{"compound": "Co2PtFe4", "space_group": "I4mm", "method": "SevenNet-l3i5 (machine-learned potential)", "remark": "without LO-TO splitting", "highest Γ-point phonon frequency [cm⁻¹]": 289}
{"compound": "C4 Ga1 Li1 N4", "space_group": "P-43m", "method": "WC", "remark": "without LO-TO splitting", "highest Γ-point phonon frequency [cm⁻¹]": 2249}
{"compound": "ScZrRuIn", "space_group": "P4mm", "method": "GGA-PBEsol", "remark": "without LO-TO splitting", "highest Γ-point phonon frequency [cm⁻¹]": 266}
{"compound": "InGa4As5", "space_group": "Cm", "method": "GFN1-xTB (tight binding)", "remark": "without LO-TO splitting", "highest Γ-point phonon frequency [cm⁻¹]": 241}
{"compound": "Hg2 O3 Zn1", "space_group": "Cmc21", "method": "GGA-PBEsol", "remark": "without LO-TO splitting", "highest Γ-point phonon frequency [cm⁻¹]": 510}
{"compound": "thortveitite-type manganese pyrovanadate", "system": "biaxially strained by -2.4% in the (001) plane, cell otherwise fixed", "method": "PET-OMat-S (machine-learned potential)", "remark": "without LO-TO splitting", "highest Γ-point phonon frequency [cm⁻¹]": 866}
{"compound": "Fe3 Pb1 Te2", "space_group": "P63/mmc", "method": "r²SCAN+rVV10", "remark": "without LO-TO splitting", "highest Γ-point phonon frequency [cm⁻¹]": 243}
{"compound": "Al1 Ga1 P1 Sb1", "space_group": "P3m1", "system": "applied [0001]–[11-20] shear of +2.25%", "method": "GGA-PBEsol", "remark": "without LO-TO splitting", "highest Γ-point phonon frequency [cm⁻¹]": 416}
{"compound": "Ru4 Sn1 Zn3", "space_group": "I4/mmm", "method": "HSE", "remark": "without LO-TO splitting", "highest Γ-point phonon frequency [cm⁻¹]": 238}
{"compound": "Al1 Ni4 U1", "space_group": "F-43m", "system": "(001) plane strained biaxially by +1%", "method": "GGA-PBEsol", "remark": "without LO-TO splitting", "highest Γ-point phonon frequency [cm⁻¹]": 376}
{"compound": "SrTiF6", "space_group": "R-3m", "method": "r²SCAN", "remark": "without LO-TO splitting", "highest Γ-point phonon frequency [cm⁻¹]": 633}
{"compound": "Be4 Cd1 Te5", "space_group": "P3m1", "method": "PET-MAD-S 1.6 (machine-learned potential)", "remark": "without LO-TO splitting", "highest Γ-point phonon frequency [cm⁻¹]": 485}
{"compound": "Hf1 N5 Zr4", "space_group": "I4/mmm", "method": "GGA-PBEsol", "remark": "without LO-TO splitting", "highest Γ-point phonon frequency [cm⁻¹]": 525}
{"compound": "P1 Sb2 Sc4 Se1", "space_group": "P4/mmm", "method": "PET-OMat-S (machine-learned potential)", "remark": "without LO-TO splitting", "highest Γ-point phonon frequency [cm⁻¹]": 264}
{"compound": "Ba6 Cu1 Ni1", "space_group": "P-31c", "method": "HSE", "remark": "without LO-TO splitting", "highest Γ-point phonon frequency [cm⁻¹]": 101}
{"compound": "Ge3 Pb3 S2 Se4", "space_group": "P-3m1", "method": "PET-OMat-S (machine-learned potential)", "remark": "without LO-TO splitting", "highest Γ-point phonon frequency [cm⁻¹]": 226}